Calculated properties

W₂Al₂S₅O₃ (space group Imm2) by rev-vdW-DF2 (remark: doubtful: it includes the strain energy of another functional's geometry) -> energy of mixing from WAlO4 and WAlS4 in the Cmmm structure 59.53 meV/atom